We ran HSE06 hybrid DFT on NaSrHfSbO$_{6}$ in F$\bar{4}$3m and found that its volume is 12.9 Å³ per atom.